First-principles data

TiN(111) ending in a complete oxygen layer at the would-be nitrogen sites, with every third O atom bonded to H, full inhibitor layer of butylphosphonic acid (bound by BuPO3H2 → BuPO3H2*), 4.9 molecules per nm² in a 1.62 nm² surface cell by RPBE//r²SCAN+rVV10 (remark: r2SCAN+rVV10 missed its lab check on layers' densities and losses) → mean ΔE_rxn per molecule -0.14 eV, ΔE_rxn for re-adsorbing the most weakly bound molecule 1.07 eV
bare Mo(110), full inhibitor layer of butyltrihydroxysilane (bound by Si(nBu)(OH)3 → SiC4H11O3* + ½ H2), 1.54 nm² cell, 5.2 molecules per nm² by RPBE//r²SCAN+rVV10 (remark: r2SCAN+rVV10 missed its lab check on layers' densities and losses; its electronic state is in doubt) → mean ΔE_rxn per molecule -0.33 eV
RuO2 (110), bare, full inhibitor layer of aniline (bound by aniline → C6H6N* + H*), 1.7 molecules per nm² in a 1.18 nm² surface cell by RPBE//r²SCAN+rVV10 (remark: r2SCAN+rVV10 missed its lab check on layers' densities and losses; another form of the layer is likelier; its electronic state is in doubt) → mean ΔE_rxn per molecule -0.57 eV, ΔE_rxn for re-adsorbing the most weakly bound molecule -0.59 eV
hydroxylated monoclinic ZrO2(-111), with 4.5 bridging OH per nm², full inhibitor layer of butanethiol (bound by BuSH + OH* → C4H9S* + H2O), 1.33 nm² cell, 3.0 molecules per nm² by rev-vdW-DF2//r²SCAN+rVV10 (remark: r2SCAN+rVV10 missed its lab check on layers' densities and losses) → mean ΔE_rxn per molecule -0.23 eV, ΔE_rxn for re-adsorbing the most weakly bound molecule -0.05 eV
Si0.5Ge0.5(100)-2×1 surface with one hydrogen atom bonded to each end of every dimer, full inhibitor layer of aniline (bound by aniline → C6H6N* + H*, opening a bond of the surface), 3.3 molecules per nm² in a 1.22 nm² surface cell by r²SCAN+rVV10 (remark: this method missed its lab check on layers' densities and losses; this layer may not form) → mean ΔE_rxn per molecule -0.52 eV, ΔE_rxn for re-adsorbing the most weakly bound molecule -0.41 eV
amorphous WO3 with 4.1 OH per nm² (a model of tungsten's native oxide), full inhibitor layer of pyridine (bound by pyridine + H* → C5H6N*), 1.46 nm² cell, 1.4 molecules per nm² by optB88-vdW//r²SCAN+rVV10 (remark: r2SCAN+rVV10 missed its lab check on layers' densities and losses; one more molecule would fit; one patch of a glass that a learned potential made; this layer may not form) → mean ΔE_rxn per molecule -1.33 eV, ΔE_rxn for re-adsorbing the most weakly bound molecule -1.21 eV
OH-terminated α-cristobalite SiO2(101) (single silanols, 4.9 OH/nm²), full inhibitor layer of (dimethylamino)trimethylsilane (bound by SiMe3(NMe2) + H* → SiC3H9* + C2H7N), 2.5 molecules per nm² in a 1.63 nm² surface cell by rev-vdW-DF2//r²SCAN+rVV10 (remark: r2SCAN+rVV10 missed its lab check on layers' densities and losses) → mean ΔE_rxn per molecule -0.90 eV, ΔE_rxn for re-adsorbing the most weakly bound molecule -0.88 eV
clean Pt(111) surface, full inhibitor layer of acetic acid (bound by AcOH → C2H3O2* + ½ H2), 7.2 molecules per nm² in a 1.67 nm² surface cell by optB88-vdW//r²SCAN+rVV10 (remark: r2SCAN+rVV10 missed its lab check on layers' densities and losses) → mean ΔE_rxn per molecule -0.38 eV, ΔE_rxn for re-adsorbing the most weakly bound molecule -0.24 eV
Ru(0001)-(2×2)-O (0.25 ML, hcp sites), full inhibitor layer of aniline (bound by aniline → C6H6N* + ½ H2), 4.0 molecules per nm² in a 1.76 nm² surface cell by optB88-vdW//r²SCAN+rVV10 (remark: r2SCAN+rVV10 missed its lab check on layers' densities and losses) → mean ΔE_rxn per molecule -1.07 eV, ΔE_rxn for re-adsorbing the most weakly bound molecule -1.05 eV
amorphous Al2O3 with 7.2 OH/nm², full inhibitor layer of phenol (bound by phenol + OH* → C6H5O* + H2O), 3.6 molecules per nm² in a 1.11 nm² surface cell by r²SCAN+rVV10 (remark: this method missed its lab check on layers' densities and losses; one patch of a glass that a learned potential made; the slab has a lower form) → mean ΔE_rxn per molecule -0.40 eV, ΔE_rxn for re-adsorbing the most weakly bound molecule -0.29 eV
amorphous HfO2 with 6.7 OH/nm², full inhibitor layer of (diethylamino)trimethylsilane (bound by SiMe3(NEt2) + H* → SiC3H9* + C4H11N), 2.5 molecules per nm² in a 1.19 nm² surface cell by optB88-vdW//r²SCAN+rVV10 (remark: r2SCAN+rVV10 missed its lab check on layers' densities and losses; one patch of a glass that a learned potential made) → mean ΔE_rxn per molecule -1.01 eV, ΔE_rxn for re-adsorbing the most weakly bound molecule -0.85 eV
bare W(110), full inhibitor layer of dichlorodimethylsilane (bound by SiMe2Cl2 → SiC2H6* + 2 Cl*), 1.48 nm² cell, 2.0 molecules per nm² by RPBE//r²SCAN+rVV10 (remark: r2SCAN+rVV10 missed its lab check on layers' densities and losses; its electronic state is in doubt) → mean ΔE_rxn per molecule -1.24 eV, ΔE_rxn for re-adsorbing the most weakly bound molecule -0.79 eV